{"compound": "wurtzite AlN", "space_group": "P63mc", "system": "Ca on Al's site next to Ti on Al's site, charge -1, spin 1/2, about Cs symmetry, nucleus: N with 3 Al at 1.86 to 1.87 Å and 1 Ti at 2.05 Å, 2.05 Å from the atom with the most spin", "method": "hybrid DFT (HSE06)", "isotropic hyperfine parameter A_iso of ¹⁴N [MHz]": -2.95, "nitrogen-14 anisotropic hyperfine parameter (A∥ − a)/2 [MHz]": 1.27, "net spin within the atom's Voronoi cell [electrons]": 0.029, "net s-electron spin within the atom's projector augmented-wave sphere [electrons]": -0.001, "p-orbital spin population in the atom's PAW sphere [electrons]": 0.003}